crystal & symmetry & method & result & experiment \\
\hline
B2 ZnLa & - & r2SCAN & mass density 6.42 g/cm³; decomposition energy (negative if stable) -8 meV atom⁻¹; energy of cohesion 3.03 eV/atom; DOS at EF 0.98 per eV per atom & - \\
Ga4Bi2O9 & Pbam & r2SCAN & mass density 7.14 g/cm³; decomposition energy (negative if stable) -21 meV atom⁻¹; energy of cohesion 4.61 eV/atom & - \\
PbSCNCl & Pnma & r2SCAN+rVV10 & mass density 4.88 g/cm³; decomposition energy (negative if stable) 173 meV atom⁻¹; energy of cohesion 4.41 eV/atom & - \\
PtScSi & P-62m & PBE & mass density 9.03 g/cm³; decomposition energy (negative if stable) 43 meV atom⁻¹; energy of cohesion 5.89 eV/atom; DOS at EF 0.44 per eV per atom & - \\
Al2Ru & Fddd & r2SCAN & mass density 6.24 g/cm³; decomposition energy (negative if stable) -82 meV atom⁻¹; energy of cohesion 5.26 eV/atom & density 6.206 g/cm³ (X-ray) \\
MnAg2O3 & R-3m & r2SCAN+U & mass density 6.38 g/cm³; decomposition energy (negative if stable) 162 meV atom⁻¹; DOS at EF 0.14 per eV per atom & - \\
BaPbZr2O6 & R3 & PBE & mass density 6.90 g/cm³; decomposition energy (negative if stable) 14 meV atom⁻¹; energy of cohesion 6.47 eV/atom & - \\
RhOF & P6_3mc & optB86b-vdW & mass density 6.32 g/cm³ & - \\
Ti3WB6 & Amm2 & r2SCAN & mass density 7.08 g/cm³; decomposition energy (negative if stable) 19 meV atom⁻¹; energy of cohesion 6.90 eV/atom; DOS at EF 0.11 per eV per atom & - \\
SCl2 & P2_12_12_1 & r2SCAN+D4 & mass density 2.19 g/cm³; decomposition energy (negative if stable) 60 meV atom⁻¹ & - \\
NiSrF6 & R-3m & r2SCAN+rVV10 & mass density 4.57 g/cm³; decomposition energy (negative if stable) -138 meV atom⁻¹; energy of cohesion 4.31 eV/atom & - \\
Cs2HgPtF6 & I4/mmm & r2SCAN+rVV10 & mass density 6.61 g/cm³; decomposition energy (negative if stable) 105 meV atom⁻¹; energy of cohesion 3.49 eV/atom & - \\
Pb2Rb2O3 & I2_13 & r2SCAN+rVV10 & mass density 6.48 g/cm³; decomposition energy (negative if stable) -57 meV atom⁻¹; energy of cohesion 3.77 eV/atom & - \\
Mn13Ba8Ge3O40 & P2/m & r2SCAN+U & mass density 5.41 g/cm³; decomposition energy (negative if stable) 48 meV atom⁻¹ & - \\
GaNiNa2O4 & P-1 & r2SCAN+U & mass density 4.94 g/cm³; decomposition energy (negative if stable) 9 meV atom⁻¹ & - \\
IrUPN & P4/nmm & r2SCAN & mass density 12.69 g/cm³; decomposition energy (negative if stable) 266 meV atom⁻¹; energy of cohesion 6.21 eV/atom; DOS at EF 0.69 per eV per atom & - \\